Simulation summary

Zn16AuZr2 in R3m, No. 160, (0001) face by r2SCAN => surface energy 1.2 J/m2
spinel MgSc2Se4 in Fd-3m, (111) surface by r2SCAN => surface energy 0.7 J/m2
AgCu2AsTe4 in I-42m, (114) surface by r²SCAN+rVV10 => surface energy 0.5 J/m2
HfLi2N2 in P-3m1, No. 164, (0001) face by r2SCAN => surface energy 0.5 J/m2
antiperovskite InY3C, (310) face by r²SCAN+rVV10 => surface energy 1.7 J/m2
ZnIn2GeN4 in Pmn21, (010) surface by r²SCAN+rVV10 => surface energy 1.8 J/m2
RuSi26C27 in F-43m, (100) surface by r2SCAN (remark: may be polar) => surface energy 3.7 J/m2
SnTe5 in P-3m1, (11-23) surface by r²SCAN+rVV10 => surface energy 0.3 J/m2
Ir2Sc3Ge3 in Cmcm, No. 63, (041) face by r2SCAN => surface energy 1.3 J/m2
CrTe16Se7O56 in Cm, (010) surface, no spin by r²SCAN+rVV10 => surface energy 0.7 J/m2
WTa in Fd-3m, No. 227, (111) face by r2SCAN => surface energy 3.4 J/m2
Mg2CdZnSe4 in Pmn21, (120) surface by r2SCAN => surface energy 0.4 J/m2
hexagonal Nb5Si3, (11-22) face by PBEsol => surface energy 2.3 J/m2
Zr5CrBa24O36 in P-1, No. 2, (120) face by r2SCAN => surface energy 0.7 J/m2
Cd3GaSbTe3 in R3m, (01-12) surface by r²SCAN+rVV10 => surface energy 0.4 J/m2
Sn5Co3Ge in C2/m, No. 12, (110) face by r2SCAN => surface energy 0.9 J/m2
Sr2B2O5 in P21/c, No. 14, (211) face by r2SCAN => surface energy 0.6 J/m2
Bi2CuZr6 in P-62m, No. 189, (11-20) face by r2SCAN => surface energy 1.4 J/m2
Al2NiTi3N in Fd-3m, No. 227, (111) face, NSP calculation by r2SCAN => surface energy 2.2 J/m2
α-ThC2 in C2/c, (10-1) surface by r2SCAN => surface energy 1.0 J/m2
ZnZr4Si in P4/mcc, No. 124, (310) face by r2SCAN => surface energy 2.0 J/m2
Ta3GaC2 in P63/mmc, (0001) surface by r2SCAN => surface energy 2.6 J/m2
Nb48Si15P in P1, No. 1, (010) face by r2SCAN => surface energy 2.5 J/m2
InPt2Dy in P63/mmc, No. 194, (10-11) face by PBEsol => surface energy 1.4 J/m2
CdAg4Tb in F-43m, No. 216, (111) face by r2SCAN => surface energy 1.1 J/m2
SrCsI3 in Cmcm, No. 63, (010) face by r2SCAN => surface energy 0.2 J/m2
IrMn2 in Cmcm, No. 63, (021) face by r2SCAN => surface energy 2.0 J/m2
ferroelectric perovskite TiCdO3 in Pna21, No. 33, (102) face by r²SCAN+rVV10 => surface energy 1.4 J/m2
GaFe8 in R-3, No. 148, (22-43) face by r2SCAN => surface energy 2.3 J/m2
FeZrSb in F-43m, No. 216, (111) face by r2SCAN => surface energy 1.5 J/m2
Ir3Li in Imm2, No. 44, (010) face by r2SCAN => surface energy 2.3 J/m2
Ca2ZnGe2O7 in P-421m, (201) surface by r2SCAN => surface energy 0.9 J/m2